{"formula": "freestanding (211)-oriented antipolar Pbca Hf0.5Zr0.5O2 thin film with a thickness of 5 cation layers", "case": "indexed with a = 10.0 Å, b = 5.2 Å, c = 5.1 Å, alternating Hf/Zr planes, -1.5% in-plane biaxial strain, unpassivated", "xc": "LDA on r2SCAN+rVV10 geometries", "remark": "not checked against measurements", "E_surf (mean of both faces, relative to the equally strained crystal) [J m⁻²]": 1.42, "energy above the unstrained bulk P21/c phase [meV per cation]": 413.2, "bulk energy difference ΔE (equally strained parent crystal minus unstrained monoclinic P21/c) [meV per cation]": 24.9, "absolute value of the vacuum-level discontinuity across the film [eV]": 0.05}
{"formula": "vacuum-separated HfO2 (112) slab containing 8 cation planes and constructed from the tetragonal structure (space group P42/nmc)", "case": "3.6 × 3.6 × 5.2 Å cell setting, each surface with 1 × (2 N in place of 3 O) per 36 Å² cell", "xc": "r2SCAN+rVV10", "remark": "not checked against measurements; it may have no barrier to the lower form; only metastable", "E_surf (mean of both faces, relative to the crystal and free NH3 and H2O at 0 K) [J m⁻²]": 4.00, "excess energy over the most stable geometry identified for the same slab [meV per cation]": 55, "absolute value of the vacuum-level discontinuity across the film [eV]": 0.01}
{"formula": "freestanding (001)-oriented antipolar Pbca ZrO2 thin film with a thickness of 6 cation layers", "case": "Miller indices refer to a 10.1 × 5.3 × 5.1 Å cell, 2 O per 53 Å² cell on each surface replaced by 2 F each", "xc": "one-shot HSE06 on r2SCAN+rVV10 orbitals and geometries", "remark": "not checked against measurements", "E_surf (mean of both faces, relative to the crystal and free HF and H2O at 0 K) [J m⁻²]": -0.10, "E − E_ref (ref.: bulk monoclinic P21/c with isolated HF and H2O at 0 K) [meV per cation]": 27.1, "parent bulk phase energy with the monoclinic (P21/c) bulk set to zero [meV per cation]": 54.5}